Calculated properties

* a shorted capacitor of monoclinic (P21/c) HfO2 (001) between W(110) electrodes, 8 cation planes thick, clamped to the polar phase's lattice, twofold axis a along the polar phase's long axis, bcc W strained to fit the film, abrupt single-domain model: r2SCAN+rVV10 (remark: not checked against measurements) zero-field out-of-plane polarisation of the structure at the film centre, referenced to the cubic fluorite phase 0.0 μC cm⁻², electric flux density D at mid-thickness of the film 0.1 μC cm⁻², mid-film ε⊥ (vs. bulk clamped to the film's in-plane lattice) 0.4 %
* KNbO3(001) thin-film capacitor (polar tetragonal P4mm phase) with Co-terminated CoAl(001) electrodes at zero bias (short circuit), 17 cation planes thick, ending in KO, CsCl-type CoAl strained to fit the film, abrupt single-domain model: r2SCAN+rVV10 (remark: not checked against measurements; carriers spilled into the film in r2SCAN+rVV10, so barriers and fields reflect a pinned band edge, not the interface) out-of-plane zero-field polarization of the structure at the film center 27.3 μC cm⁻²
* a shorted capacitor of polar (Pca21) ZrO2 (001) between B-ended ZrB2(0001) electrodes, 8 cation planes thick, AlB2-type ZrB2 strained to fit the film, abrupt single-domain model, polarization counted from cubic fluorite: r2SCAN+rVV10 (remark: not checked against measurements) zero-field out-of-plane polarisation of the structure at the film centre, referenced to the cubic fluorite phase 60.9 μC cm⁻², electric flux density D at mid-thickness of the film 61.3 μC cm⁻², mid-film ε⊥ (vs. bulk clamped to the film's in-plane lattice) -0.6 %, mean bulk cation–anion polar displacement along the out-of-plane direction 0.29 Å
* CoAl(110)/w-GaN(0001)/CoAl(110) heterostructure under short-circuit boundary conditions, 8 cation planes thick, CsCl-type CoAl strained to fit the film, abrupt single-domain model: r2SCAN+rVV10 (remark: not checked against measurements) normal component of the zero-field polarization for the geometry of the film's central layers, measured from the centrosymmetric layered hexagonal structure 135.9 μC cm⁻², mid-film ε⊥ (vs. bulk clamped to the film's in-plane lattice) 0.0 %, mean bulk cation–anion polar displacement along the out-of-plane direction 0.64 Å